vacancy-ordered double perovskite cesium tin(IV) chloride (Fm3̄m, no. 225), neutral vacant Cs site, supercell size: 36 atoms / DFT-PBE / maximum spin magnetic moment on a single atom: 0.036 μ_B